Simulation summary

compound, symmetry, method, bulk-to-shear modulus ratio, longitudinal sound velocity vL [km s⁻¹], S-wave velocity VS [km s⁻¹], average elastic wave velocity vm [km s⁻¹], TD [K], minimum lattice thermal conductivity κ_min [W/mK]
manganese tetrathiomolybdate (MnMoS4), P-6m2, r2SCAN+rVV10, 1.52, 4.53, 2.68, 2.97, 339, 0.81